First-principles data

| formula | space group | case | theory | remark | result |
|---|---|---|---|---|---|
| Si5C3Ge2 | No. 160 | boron replacing carbon (site 3 of 3), doped with 8.33% boron | vdW-DF2 | - | average DOS within approximately ±0.4 eV of the Fermi level 0.196 states/eV per atom |
| hR3-calcium disilicide | - | germanium replacing silicon, doped at 1 in 32, biaxially strained by -1.2% in the (0001) plane | PBEsol | doubtful | average DOS within approximately ±0.4 eV of the Fermi level 0.225 states/eV per atom |
| AuCd3 | Pm-3m | Pt substituting for Au, 1 in 8 | WC | - | average DOS within approximately ±0.4 eV of the Fermi level 0.250 states/eV per atom |
| LaYAl6 | No. 187 | - | RPBE | - | average DOS within approximately ±0.4 eV of the Fermi level 0.336 states/eV per atom |
| PbSi5Ge6 | No. 156 | - | SCAN | - | average DOS within approximately ±0.4 eV of the Fermi level 0.093 states/eV per atom |
| In2NSb | P-4m2 | - | PBEsol | - | average DOS within approximately ±0.4 eV of the Fermi level 0.443 states/eV per atom |
| A15 Ti3Ir | - | mercury replacing iridium, 1-in-8 replacement | r²SCAN | - | average DOS within approximately ±0.4 eV of the Fermi level 1.194 states/eV per atom |
| manganese diboride | No. 191 | neutral hydrogen in an interstitial position, supercell of 24 atoms | PBEsol | - | average DOS within approximately ±0.4 eV of the Fermi level 0.314 states/eV per atom; spin polarisation of the electronic states near the Fermi level 5.51 %; total spin moment ms of the cell 0.157 μB; largest atomic spin magnetic moment 2.117 μB |
| Na3In | No. 225 | - | PBE | - | average DOS within approximately ±0.4 eV of the Fermi level 0.558 states/eV per atom; G_Hill 4.73 GPa; Hill Young's modulus EH 12.77 GPa; mixing energy relative to Na and In in the Im-3m structure -64.73 meV atom⁻¹; ν_VRH 0.349 |
| CuInSnO4 | Imma | - | PBEsol | - | average DOS within approximately ±0.4 eV of the Fermi level 0.220 states/eV per atom; spin polarisation of the electronic states near the Fermi level -29.62 %; largest atomic spin magnetic moment 0.201 μB |
| MgPd5P | No. 123 | cadmium replacing magnesium, 1-in-4 replacement | TPSS | - | average DOS within approximately ±0.4 eV of the Fermi level 0.334 states/eV per atom |
| tantalum digermanide | No. 153 | neutral carbon in an interstitial position, supercell of 27 atoms | PBEsol | - | average DOS within approximately ±0.4 eV of the Fermi level 0.321 states/eV per atom |
| HfVO4 | No. 14 | - | r²SCAN | - | average DOS within approximately ±0.4 eV of the Fermi level 0.379 states/eV per atom; spin polarisation of the electronic states near the Fermi level 99.96 %; largest atomic spin magnetic moment 0.842 μB |
| Ru2CoNiAl4 | No. 166 | - | PBE | doubtful | average DOS within approximately ±0.4 eV of the Fermi level 0.238 states/eV per atom |
| elemental selenium | No. 221 | - | WC | - | average DOS within approximately ±0.4 eV of the Fermi level 0.511 states/eV per atom |
| Ti2TaPd3Si2Ge | Pm | - | LAK | - | average DOS within approximately ±0.4 eV of the Fermi level 0.511 states/eV per atom |